DFT results

| crystal | symmetry | system | method | remark | result |
|---|---|---|---|---|---|
| K2Li2SSe | P4mm | neutral K vacancy (14-fold site), 24-atom cell, from the pure elements | AM05 | doubtful: it includes the strain energy of another functional's geometry | formation energy 2.76 eV |
| TiVMoCo (110) surface | F-43m, #216 | 6.3 Å thick | DFT-HSE06 | - | work function 4.61 eV |
| MnIr4 (001) surface | I4/m, #87 | 5.7 Å thick | DFT-PBEsol | not the ground state | surface energy 3.22 J/m² |
| full-Heusler Co2FeAl | - | zinc replacing cobalt, substitution level 1/16 | DFT-r2SCAN | doubtful | net spin moment of the cell 42.13 μB |
| ZrAu2Al2 | - | (100) surface slab, ~8 Å thick, outermost Al replaced by Ga | DFT-PBEsol | doubtful: the cells may differ in a second way, such as a distortion that only some of them made, so their differences needn't come from the stated change | distance from a replaced site to the nearest atom of the rest of the film 2.599 Å |
| Mg4Zn11CdSe16 | I-4m2, #119 | - | DFT (LDA) | - | computed widest gap near the Fermi level 1.181 eV; computed gap between filled and empty levels 1.181 eV |
| InAl4As3Sb2 | C2 | (100) surface, 4.7 Å film | DFT-r2SCAN | - | ionization energy 4.91 eV |
| Ag2HgBr4 (101) surface | I-42m, #121 | 16.1 Å thick | HISS | - | computed smallest direct gap 3.064 eV |
| TaTi3Mo2 | P4/mmm, #123 | - | MACE-MPA-0 (machine-learned potential) | - | volume 16.8 Å³ per atom |
| HfNb2B4 | Immm, #71 | - | DFT-r2SCAN | - | volume 10.7 Å³ per atom |
| RbKMnF6 (110) surface | F-43m, #216 | 5.9 Å thick | DFT-HSE06 | - | ionization energy 9.60 eV |
| SrPt4ZnSb | P-1, #2 | neutral zinc-site vacancy, calculated in a cell of 42 atoms | DFT-PBEsol | - | density of states within about 0.4 eV of the Fermi level 0.325 states/eV per atom |
| ZrMnRh2 (110) surface | Fm-3m, #225 | 6.6 Å thick | DFT-PBEsol | - | surface energy 1.99 J/m² |
| CaLa2Zn (110) surface | P4mm, #99 | 10.3 Å thick | DFT-PBEsol | - | work function 2.92 eV |
| CdSnAsSb | Cc, #9 | zinc replacing cadmium, substitution level 1/8 | DFT-r2SCAN | - | lattice constant a 8.948 Å; lattice constant b 8.959 Å; lattice constant c 7.613 Å; mean distance from the doped site to its 4 nearest neighbours 2.599 Å; change in volume per atom -1.306 % |
| β-CaB2H8 | P42/m, #84 | neutral hydrogen-site vacancy (site 3 of 3), calculated in a cell of 44 atoms | DD-RSH-CAM | doubtful | computed widest gap near the Fermi level 3.915 eV |